Formula	Symmetry	Case	Method	D(E) averaged from about 0.4 eV below to about 0.4 eV above EF [states/eV per atom]
tetragonal TiRh2Si	I4/mmm, no. 139	Rh_Ti (q = 0) center, calculated in a cell of 32 atoms	HSE	0.263
orthorhombic TiNb2Al9	Fmmm, no. 69	-	r2SCAN+D3(BJ)	0.268